Calculated properties

Calculations on the Cl interstitial in Si$_{2}$CN$_{4}$ [Aea2] (in the growth that favours it most, with chemical potentials relative to the elements of -1.2 eV for Cl) with r²SCAN with HSE06 band edges (remark: a lower state may be missing; not checked against measurements) yield a defect formation energy of the +1 charge state for E$_{F}$ at the valence band edge of 1.87 eV, a defect formation energy of the 0 charge state for E$_{F}$ at the valence band edge of 2.88 eV, a defect formation energy of the -1 charge state for E$_{F}$ at the valence band edge of 4.76 eV and an E$_{form}$ (E$_{F}$ at midgap) of 1.87 eV.

Calculations on B-site In in zincblende BP [F-43m] (in the growth that favours it most, with chemical potentials relative to the elements of -0.05 eV for In and -0.26 eV for B) with r²SCAN with HSE06 band edges (remark: not converged with the cell's size; the defect may not keep this charge in a larger cell; not checked against measurements) yield a defect formation energy of the +2 charge state for E$_{F}$ at the valence band edge of 4.91 eV.

Calculations on Cr on Hf's site in HfZrO4 [Cmmm] (with the pure elements as reservoirs) with HSE06 (remark: a hybrid suits this metal reservoir poorly; not checked against measurements) yield a defect formation energy of the -2 charge state for E$_{F}$ at the valence band edge of 11.77 eV.

Calculations on the Cu interstitial in Ge-I (in the growth that favours it most, with chemical potentials relative to the elements of 0 eV for Cu) with r²SCAN with HSE06 band edges (remark: an unsure finite-size correction; a lower state may be missing; not checked against measurements) yield a defect formation energy of the +1 charge state for E$_{F}$ at the valence band edge of 1.51 eV and an E$_{form}$ (E$_{F}$ at midgap) of 1.89 eV.

With HSE06, we obtain for C-site Er in 4H-SiC (on the 2a site with 4 Si neighbours at a mean 1.89 Å, with the pure elements as reservoirs) (remark: an unsure finite-size correction; the guest's 4f shell is frozen; not checked against measurements) a defect formation energy of the +5 charge state for E$_{F}$ at the valence band edge of 4.47 eV.

Calculations on the Si interstitial in GeAsSe [Pnna] (in the growth that favours it most, with chemical potentials relative to the elements of -0.51 eV for Si) with r²SCAN+rVV10 with HSE06 band edges (remark: a lower state may be missing; an unsure finite-size correction; not checked against measurements) yield a defect formation energy of the +4 charge state for E$_{F}$ at the valence band edge of 0.84 eV.

With r²SCAN with HSE06 band edges, we obtain for the Na interstitial in inverse spinel Zn$_{2}$SnO$_{4}$ [P4$_{1}$22] (in the growth that favours it most, with chemical potentials relative to the elements of -1.57 eV for Na) (remark: a lower state may be missing; not checked against measurements) a defect formation energy of the +1 charge state for E$_{F}$ at the valence band edge of -0.99 eV and an E$_{form}$ (E$_{F}$ at midgap) of 0.64 eV.

Calculations on the H interstitial in tetragonal PbTiO$_{3}$ [P4mm] (in the growth that favours it most, with chemical potentials relative to the elements of -0.71 eV for H) with r²SCAN with HSE06 band edges (remark: a lower state may be missing; not checked against measurements) yield a defect formation energy of the +1 charge state for E$_{F}$ at the valence band edge of -0.57 eV, a defect formation energy of the -1 charge state for E$_{F}$ at the valence band edge of 4.87 eV and an E$_{form}$ (E$_{F}$ at midgap) of 0.96 eV.

Calculations on the Ta interstitial in alpha-Al$_{2}$O$_{3}$ (with the pure elements as reservoirs) with HSE06 (remark: a lower state may be missing; the guest may have taken a host atom's site; an unsure finite-size correction; a hybrid suits this metal reservoir poorly; not checked against measurements) yield a defect formation energy of the +5 charge state for E$_{F}$ at the valence band edge of -11.23 eV.

With HSE06, we obtain for interstitial P in wurtzite AlN [P63mc] (with the pure elements as reservoirs) (remark: a lower state may be missing; an unsure finite-size correction; not checked against measurements) a defect formation energy of the +5 charge state for E$_{F}$ at the valence band edge of -1.34 eV.

With HSE06, we obtain for the Ar interstitial in anatase TiO$_{2}$ [I4$_{1}$/amd] (with the pure elements as reservoirs) (remark: a lower state may be missing; not checked against measurements) a defect formation energy of the 0 charge state for E$_{F}$ at the valence band edge of 6.12 eV.

With r²SCAN with HSE06 band edges, we obtain for Ge-site Fe in zincblende GeSi (in the growth that favours it most, with chemical potentials relative to the elements of -0.84 eV for Fe and 0 eV for Ge) (remark: not checked against measurements) a defect formation energy of the 0 charge state for E$_{F}$ at the valence band edge of 3.21 eV, a defect formation energy of the -1 charge state for E$_{F}$ at the valence band edge of 3.79 eV, a defect formation energy of the -2 charge state for E$_{F}$ at the valence band edge of 4.77 eV and an E$_{form}$ (E$_{F}$ at midgap) of 3.21 eV.